Simulation summary

At the PET-OMat-S+D3(BJ) (machine-learned potential) level, Hf₂Pt₂InSb (hafnium platinum indium antimonide) (I4̄2d, No. 122) (remark: without LO-TO splitting) shows a highest zone-center phonon frequency of 196 cm-1.
At the HSE06 level, La2Fe2Al2C (C2/m) shows a density of states within about 0.2 eV of the Fermi level of 0.381 states/eV per atom.
At the WC level, a (112̄0) slab of SrLaZn₂Si₂ (strontium lanthanum zinc silicide) (P3̄m1, No. 164) (thickness t = 4.2 Å) shows a work function of 2.62 eV.
At the r2SCAN+SOC level, a germanium atom occupying an indium lattice site (Ge_{In}) in Ca-Au-In-Al compound Ca₂Au₃InAl₄ (P4̄m2, No. 115) (on 1 of 4 sublattice sites) shows a density of states within about 0.4 eV of the Fermi level of 0.373 states/eV per atom.
At the vdW-DF3-opt2 level, a (110) slab of Pd-Au-Cu-Sn compound Pd₂Au₃CuSn₆ (C2/m, No. 12) (thickness t = 12.3 Å) (remark: doubtful: it includes the strain energy of another functional's geometry) shows a surface energy of 0.97 J/m2.
At the HSE06 level, Ni substituting for Ge in A15 Nb3Ge (Pm-3n) (1 in 8) shows a density of states within about 0.4 eV of the Fermi level of 0.838 states/eV per atom.
According to HSE06, Si substituting for Al in CoPtNi2Al4 (I4/mmm) (1 in 16) has a density of states within about 0.4 eV of the Fermi level of 0.172 states/eV per atom, a spin polarisation near the Fermi level of 11.96 %, a net spin moment of the cell of 8.738 μB and a largest spin moment on one atom of 1.632 μB.
According to r2SCAN, a neutral hafnium vacancy (V_{Hf}) in a sheet of Hf₂TaSe₆ (hafnium tantalum selenide) (calculated in a cell of 27 atoms) has a height between the outermost atoms of 3.240 Å, a mean outward shift of the defect site's first shell of neighbours of 0.017 Å and a largest shift of a host atom of 0.205 Å.
According to PBEsol, a (112̄0) slab of YLaGeSe (R3m, No. 160) (thickness t = 4.2 Å) has a surface energy of 1.05 J/m2.
At the HSE06 level, C1b SnPtMn shows a calculated band gap of 0.00 eV.
At the PBEsol level, a neutral iridium vacancy (V_{Ir}) (site 2 of 3) in Fe-Ir compound FeIr₅ (Cmmm, No. 65) (calculated in a cell of 48 atoms) shows a density of states within about 0.4 eV of the Fermi level of 1.105 states/eV per atom, a spin polarisation near the Fermi level of 2.82 %, a net spin moment of the cell of 0.636 μB and a largest spin moment on one atom of 2.396 μB.
According to MACE-MPA-0 (machine-learned potential), neutral antisite arsenic on the indium sublattice (As_{In}) (site 2 of 4) in In₄GaAl₂As₇ (indium gallium aluminum arsenide) (R3m, No. 160) (relative to the pure elements, supercell of 42 atoms) has a formation energy of 1.36 eV.
According to HSE06, the (11-20) surface of Ti3Pt2NiGe3 (P3m1) (4.1 Å film) has a calculated smallest direct gap of 0.681 eV.
At the LDA level, hcp indium metal shows a density of states within about 0.4 eV of the Fermi level of 0.456 states/eV per atom.
According to SCAN+rVV10, a (101̄0) slab of Sc-Pd-Sn compound ScPd₆Sn₂ (P6̄2m, No. 189) (thickness t = 12.9 Å) (remark: doubtful: it includes the strain energy of another functional's geometry) has a surface energy of 1.44 J/m2.
According to r2SCAN, a neutral palladium vacancy (V_{Pd}) (site 2 of 4) in Fe-Co-Pd-Ni compound Fe₃Co₂Pd₄Ni₃ (Pmm2, No. 25) (calculated in a cell of 48 atoms) has a density of states within about 0.4 eV of the Fermi level of 0.599 states/eV per atom, a spin polarisation near the Fermi level of -53.82 %, a net spin moment of the cell of 66.7 μB and a largest spin moment on one atom of 3.397 μB.
At the vdW-DF3-opt1 level, the (11-20) surface of BaIrGa2 (R-3m) (6.4 Å film) shows a work function of 3.34 eV.
At the HISS+SOC level, a (112̄0) slab of Ga₃B₂NP₄ (R3m, No. 160) (thickness t = 3.4 Å) shows an ionization energy of 6.47 eV.
At the HISS level, NbTaMgBa₃O₉ (P3m1, No. 156) shows a calculated widest gap near the Fermi level of 5.251 eV and a calculated gap between filled and empty levels of 5.251 eV.
At the BEEF-vdW level, a tantalum atom occupying an yttrium lattice site (Ta_{Y}) in BaY₂S₃ (barium yttrium sulfide) (P3̄m1, No. 164) (on 1 of 8 sublattice sites) shows a density of states within about 0.4 eV of the Fermi level of 0.405 states/eV per atom.
At the PET-OMAD-S (machine-learned potential) level, TaTi6Nb5Al12 (I4mm) shows a shear modulus (Hill average) of 56.28 GPa, a Young's modulus (Hill average) of 146.5 GPa, a highest zone-centre vibration of the computed cell of 325.6 cm⁻¹, an energy of mixing from TiNbAl2 and TaTiAl2 in the P4/mmm structure of 0.005 meV/atom and a Poisson's ratio (Hill average) of 0.302.
At the EV93 level, Al substituting for V in HfV2O6 (C2/m) (1 in 6) shows a net spin moment of the cell of 3.997 μB and a largest spin moment on one atom of 0.976 μB.
At the PBEsol level, a hafnium atom occupying a lanthanum lattice site (Hf_{La}) (next to 4 Ag, 6 La and 4 Mg) in Mg-La-Ag compound Mg₂La₃Ag (C2/m, No. 12) (on 1 of 12 sublattice sites) shows a density of states within about 0.4 eV of the Fermi level of 1.046 states/eV per atom.
At the HSE06 level, Mn substituting for Mo (next to 2 Mo and 6 Ta) in TaMo2 (P-3m1) (1 in 24) shows a density of states within about 0.4 eV of the Fermi level of 0.447 states/eV per atom.